Calculated properties

Q: What does PBE+D3(BJ) give for LaYI6 in R3, #146?
A: The average electronic part of the relative permittivity is 4.416, the directionally averaged long-wavelength refractive index is 2.101 and the signed birefringence (nε − nω) is -0.108.